Computed values

Crystal; Symmetry; Case; Functional; Remark; Result
intermetallic CoAgNi; P3m1, #156; ε_[0001] = -0.75%, uniaxial; EAM (force field); -; "energy relative to the unstrained cell 0.396 meV/atom; uniaxial stress, positive in tension -1.288 GPa"
intermetallic DyPtBi; F-43m, #216; biaxially strained by +1.2% in the (001) plane; MACE-MPA-0 (machine-learned potential); -; "energy relative to the unstrained cell 3.586 meV/atom; mean in-plane stress, positive in tension 1.864 GPa"
intermetallic Ag2CuSn; Pmm2, #25; +1% axial strain along [001] at fixed cross-section; PET-OMat-S (machine-learned potential); -; "energy relative to the unstrained cell 0.598 meV/atom; uniaxial stress, positive in tension 0.958 GPa"
BaFe2P2O8; P-1; +0.8% uniaxial strain along [010]; SevenNet-l3i5 (machine-learned potential); doubtful; "energy relative to the unstrained cell 0.260 meV/atom; uniaxial stress, positive in tension 0.839 GPa"
MgPb2Se2Te; P-3m1, #164; +2.4% axial strain along [0001] at fixed cross-section; PET-MAD-S 1.6 (machine-learned potential); -; "energy relative to the unstrained cell 4.117 meV/atom; uniaxial stress, positive in tension 1.929 GPa"
barium hafnium titanium oxide Ba3HfTi2O9; P4mm, #99; -3% axial strain along [001] at fixed cross-section; PBE; -; "energy relative to the unstrained cell 6.844 meV/atom; uniaxial stress, positive in tension -6.819 GPa"
ordered Sn0.2Ge0.1Si0.7; Imm2, #44; +4.5% [001]/[100] shear strain; PBEsol; -; "energy relative to the unstrained cell 8.046 meV/atom; shear stress 2.526 GPa"
FeCo3PtNi3; Pmm2; +1.2% uniaxial strain along [010]; EAM (force field); -; "energy relative to the unstrained cell 1.246 meV/atom; uniaxial stress, positive in tension 2.925 GPa"